Relaxed structures from a DFT study of the reaction SiH2I2* → SiH2I* + I* on Co/Si-terminated CoSi(100) precovered with 3.4 CH2CHCH2 per nm²

They can include metastable forms and reference structures, such as a clean host or a free molecule. Learned potentials proposed many of the starting structures, and made any amorphous part.

A slab (C12Co48H20Si48), relaxed in rev-vdW-DF2 with the first 48 atoms held:
128
Lattice="12.4992 0 0 -3.1248 9.3744 0 0 0 25" pbc="T T F"
Co 0 2.219 6
Co 6.25 2.219 6
Co 3.125 5.344 6
Co 9.374 5.344 6
Co 0 8.469 6
Co 6.25 8.469 6
Si 0.983 0 6.055
Si 7.232 0 6.055
Si 4.107 3.125 6.055
Si 10.357 3.125 6.055
Si 0.983 6.25 6.055
Si 7.232 6.25 6.055
Si 4.687 0.58 6.874
Si 10.937 0.58 6.874
Co 2.468 1.562 6.929
Co 8.718 1.562 6.929
Si 1.562 3.704 6.874
Si 7.812 3.704 6.874
Co -0.657 4.687 6.929
Co 5.593 4.687 6.929
Si -1.562 6.829 6.874
Si 4.687 6.829 6.874
Co 2.468 7.812 6.929
Co 8.718 7.812 6.929
Co 4.687 2.468 8.21
Co 10.937 2.468 8.21
Co 1.562 5.593 8.21
Co 7.812 5.593 8.21
Co -1.562 8.718 8.21
Co 4.687 8.718 8.21
Si 0.58 1.562 8.264
Si 6.829 1.562 8.264
Si 3.704 4.687 8.264
Si 9.954 4.687 8.264
Si 0.58 7.812 8.264
Si 6.829 7.812 8.264
Co 5.344 0 9.139
Co 11.594 0 9.139
Si 3.125 0.983 9.084
Si 9.374 0.983 9.084
Co 2.219 3.125 9.139
Co 8.469 3.125 9.139
Si 0 4.107 9.084
Si 6.25 4.107 9.084
Co -0.906 6.25 9.139
Co 5.344 6.25 9.139
Si 3.125 7.232 9.084
Si 9.374 7.232 9.084
Co 0.023 2.212 10.414
Co 6.259 2.232 10.413
Co 3.156 5.365 10.416
Co 9.387 5.369 10.415
Co 0.017 8.497 10.419
Co 6.273 8.461 10.417
Si 0.981 0 10.516
Si 4.104 3.123 10.499
Si 10.36 3.119 10.469
Si 7.232 6.248 10.514
Si 0.992 6.269 10.472
Si 4.105 9.355 10.488
Si 4.708 0.56 11.326
Si 10.963 0.559 11.316
Co 8.726 1.522 11.273
Si 1.584 3.692 11.299
Si 7.825 3.675 11.29
Co -0.658 4.663 11.262
Si -1.553 6.818 11.292
Si 4.725 6.794 11.329
Co 2.461 1.543 11.411
Co 5.605 4.645 11.387
Co 2.48 7.791 11.379
Co 8.719 7.786 11.417
Co 1.617 5.607 12.529
Co 4.699 2.444 12.573
Co 10.991 2.495 12.566
Co 7.855 5.531 12.591
Co -1.53 8.68 12.601
Co 4.727 8.695 12.582
Si 6.846 1.545 12.834
Si 3.727 4.655 12.839
Si 0.599 1.519 12.854
Si 9.992 4.688 12.862
Si 0.61 7.832 12.851
Si 6.856 7.763 12.855
Co -0.834 6.176 13.347
Si 9.434 0.925 13.389
Co 8.537 3.026 13.354
Si 0.07 4.085 13.371
Co 2.167 3.118 13.508
Co 5.413 6.138 13.498
Co 2.286 9.301 13.485
Co 8.425 9.354 13.539
Si 3.26 0.896 13.623
Si 6.405 3.929 13.597
Si 3.262 7.101 13.604
Si 9.53 7.103 13.608
C 1.812 2.27 15.389
C 5.17 5.246 15.438
C 2.589 7.13 15.417
C 2.02 8.512 15.432
C 5.959 0.279 15.458
C 2.647 1.028 15.453
C 2.407 3.525 15.527
C 5.955 3.978 15.472
H 1.801 6.374 15.523
C 5.807 6.481 15.506
C 9.143 7.274 15.49
C 8.2 8.438 15.452
H 7.042 0.173 15.575
C 11.749 0.383 15.585
H 0.74 2.207 15.558
H 4.103 5.196 15.623
H 7.141 8.245 15.576
H 6.869 6.447 15.718
H 0.978 8.602 15.738
H 2.094 0.126 15.753
H 5.554 1.221 15.824
H 5.369 3.104 15.777
H 3.454 3.544 15.814
H 1.811 4.383 15.838
H 5.274 7.37 15.846
H 0.278 0.535 15.887
H 11.046 1.168 15.871
H 8.734 6.355 15.935
H -2.416 7.524 16.009
H 3.491 1.164 16.148
H 6.86 4.047 16.096
H 3.342 6.982 16.205
